DFT results

Formula, Symmetry, System, Method, Result
Ag2CuVTe4, "P-42m, No. 111", -, an optimally tuned hybrid with spin-orbit coupling, theoretical electronic band gap 1.02 eV
TaWO5, "C2/c, No. 15", -, r²SCAN, magnetic moment 0.00 μ_B/atom
Ca2SiS4 (calcium thiosilicate), "Pnma, No. 62", -, "diffusion Monte Carlo on cohesion (with LDA's fixed nodes, against r2SCAN)", ΔE_coh (DMC − DFT) 0.02 eV atom⁻¹
Lu3AlO6, R-3, (12-32) surface, r²SCAN, surface energy σ 1.63 J m-2